First-principles data

1. monoclinic ordered Cd₀.₂Zn₀.₈O (Cm, #8), +0.8% (001) biaxial strain: PBEsol (remark: doubtful: the gap is so narrow that the bands may be inverted) effective mass of electrons 0.06 m₀
2. trigonal MgGe₂ZrO₅ (P3m1, #156), +1.5% biaxial (0001) strain at constant perpendicular cell length: optB88-vdW effective mass of electrons 0.83 m₀
3. tetragonal SnHfO₄ (P4̄2₁m, #113), -1.5% axial strain in the [110] direction: PBEsol effective mass of electrons 0.40 m₀
4. Al6Sb5As (Pm), -3% uniaxial strain along [100]: LDA effective mass of electrons 0.16 m₀
5. AlB3N4 (Imm2), at 4 GPa: GFN1-xTB (tight binding) effective mass of electrons 0.67 m₀
6. monoclinic MgZn₅O₆ (Cm, #8), ε = +2.4% along [100], all other strain components zero: PBE effective mass of electrons 0.18 m₀
7. rhombohedral Sr₂SiCO₆ (R32, #155): PBE effective mass of electrons 0.67 m₀
8. orthorhombic lead(II) oxide (Pmn2₁, #31), in the SnO lattice: MS2 effective mass of electrons 0.26 m₀
9. monoclinic ordered Sn₀.₂Ge₀.₈Se₀.₂Te₀.₈ (Cm, #8): r²SCAN effective mass of electrons 0.24 m₀
10. beta-gallium selenide, +2.25% shear, axes [11̄00] and [0001]: SCAN (remark: doubtful) effective mass of electrons 0.13 m₀ [experiment: unstrained GaSe (hexagonal, P63/mmc): electron mass = 0.5 m_e (in the basal plane)]
11. orthorhombic sodium peroxide (Immm, #71), -2.4% (010) biaxial strain: PBE effective mass of electrons 0.77 m₀
12. YScAlN3 (Imm2), +3.6% uniaxial strain along [001], other dimensions held: LDA effective mass of electrons 0.29 m₀
13. Mg2LaTaO6 (R-3), +1% biaxial strain in the (0001) plane: PBEsol effective mass of electrons 0.90 m₀
14. rhombohedral ordered InGa₀.₅Al₀.₅O₃ (R3, #146), +2% axial strain in the [0001] direction: optB88-vdW effective mass of electrons 0.23 m₀
15. trigonal BAl₇N₈ (P3m1, #156): MS2 effective mass of electrons 0.33 m₀
16. trigonal ordered In₀.₂₅Al₀.₇₅P₀.₅As₀.₅ (P3m1, #156): PBEsol effective mass of electrons 0.33 m₀